First-principles data

The (010) surface plane of ZnPtSr$_{2}$ (space group P2$_{1}$/m) (slab thickness = 6.6 Å) was studied in r2SCAN+SOC, where its density of states within about 0.2 eV of the Fermi energy equals 0.459 states/eV per atom.